DFT results

At the r2SCAN+rVV10 level, the coincidence interface of Ir(111) with Ta-terminated WC-type TaN(0001) (16:13 heterointerface supercell, azimuthal angle 13.9°, misfit strain of 2.7% and 2.7% accommodated in TaN) (remark: not checked against measurements; an idealized interface) shows a W_cl inside Ir (interfacial Ir layer stays attached) of 4.63 J m⁻².